[PBEsol] ZnSiSb2 in R3m: density of states within about 0.2 eV of the Fermi level = 0.207 states/eV per atom, mean Fermi velocity = 4.944 10⁵ m/s
[HSE06@PBE] BiSi2TaO8 in I-4m2, (100)-oriented surface, t_film = 6.9 Å: electron affinity = 3.34 eV